Calculated properties

HSE06 on r²SCAN geometries predicts that an O atom (bonded to 1 In and 2 Ga; 2.81 Å from the defect) at an O vacancy holding two H (charge +2; as one H on metal and a hydroxyl; the missing O was bonded to 3 Ga; nearest metals Ga at 2.0 Å, Ga at 2.1 Å, Ga at 2.3 Å, Ga at 2.8 Å and Ga at 3.1 Å) in amorphous oxide of In and Ga in the atomic ratio 1:2 (remark: such values missed their lab check; a learned potential made the glass) has a quadrupole coupling C_Q of ¹⁷O of 6.18 MHz.
r2SCAN gives an O atom (bonded to 3 Ga; 3.38 Å from the defect) at an O vacancy holding two H (charge +2; as one H on metal and a hydroxyl; the missing O was bonded to 3 Ga; nearest metals Ga at 1.9 Å, Ga at 2.0 Å, Ga at 2.1 Å, Zn at 3.0 Å and Ga at 3.1 Å) in amorphous oxide of Ga and Zn in the atomic ratio 5:1 (remark: such values missed their lab check; a learned potential made the glass) a quadrupole coupling C_Q of ¹⁷O of 5.66 MHz and a field-gradient asymmetry η of 0.66.
HSE06 on r²SCAN geometries gives an O atom (bonded to 2 In and 2 Ga; 3.41 Å from the defect) at an O vacancy holding one H (charge -1; as H on metal; the missing O was bonded to 2 In and 1 Ga; nearest metals Ga at 1.9 Å, In at 2.1 Å, In at 2.3 Å, In at 3.2 Å and Ga at 3.3 Å) in amorphous In-Ga oxide (In:Ga = 2:1) (remark: such values missed their lab check; a learned potential made the glass; metals trap two of the electrons, and in HSE06 such forms are almost never as stable as charge +1) a quadrupole coupling C_Q of ¹⁷O of -2.92 MHz.
r2SCAN gives an O atom (bonded to 3 In and 1 Ga; 2.58 Å from the defect) at an O vacancy with one H 2.3 Å away (charge -1; as H on metal; the missing O was bonded to 3 In; the metals nearest to the vacant site are In at 1.3 Å, In at 2.0 Å, In at 2.5 Å, In at 3.7 Å and In at 3.8 Å) in amorphous oxide of In and Ga in the atomic ratio 3:1 (remark: such values missed their lab check; a learned potential made the glass; the structure isn't a minimum in HSE06; it may ionize in a larger cell; metals trap two of the electrons, and in HSE06 such forms are almost never as stable as charge +1) a quadrupole coupling C_Q of ¹⁷O of 2.63 MHz and a field-gradient asymmetry η of 0.21.
r2SCAN predicts that an O atom (bonded to 1 In and 2 Ga; 2.18 Å from the defect) at an O vacancy holding one H (charge +1; as H on metal; the missing O was bonded to 1 In, 1 Ga and 2 Zn; nearest metals Ga at 1.9 Å, Zn at 2.3 Å, In at 2.5 Å, Zn at 2.6 Å and Ga at 3.2 Å) in amorphous In-Ga-Zn oxide (In:Ga:Zn = 3:2:1) (remark: such values missed their lab check; a learned potential made the glass; includes a lasting rearrangement of the glass) has a quadrupole coupling C_Q of ¹⁷O of -5.74 MHz and a field-gradient asymmetry η of 0.82.
HSE06 on r²SCAN geometries predicts that an O atom (bonded to 2 Ga and 1 Zn; 2.86 Å from the defect) at an O vacancy holding two H (charge 0; as two H on metals; the missing O was bonded to 3 Ga; nearest metals Ga at 1.8 Å, Ga at 2.1 Å, Ga at 2.2 Å, Zn at 3.4 Å and Ga at 3.5 Å) in amorphous oxide of Ga and Zn in the atomic ratio 2:1 (remark: such values missed their lab check; a learned potential made the glass) has a quadrupole coupling C_Q of ¹⁷O of 5.92 MHz.
LAK on r²SCAN geometries gives an O atom (bonded to 1 In and 2 Ga; 2.99 Å from the defect) at interstitial H (charge -1; as H on metal; nearest metals In at 1.9 Å, In at 1.9 Å, In at 2.8 Å, Ga at 3.0 Å and Ga at 3.1 Å) in amorphous indium gallium zinc oxide with an atomic ratio of In:Ga:Zn = 2:3:1 (remark: such values missed their lab check; a learned potential made the glass; usually not the lowest form at this charge; includes a lasting rearrangement of the glass) a quadrupole coupling C_Q of ¹⁷O of 4.35 MHz.
HSE06 on r²SCAN geometries gives an O atom (bonded to 3 Ga; 3.13 Å from the defect) at an O vacancy (charge +2; the missing O was bonded to 3 Ga; nearest metals Ga at 2.1 Å, Ga at 2.4 Å, Ga at 3.0 Å, Ga at 3.1 Å and Ga at 3.6 Å) in amorphous oxide of In and Ga in the atomic ratio 1:5 (remark: such values missed their lab check; a learned potential made the glass; includes a lasting rearrangement of the glass) a quadrupole coupling C_Q of ¹⁷O of -5.68 MHz.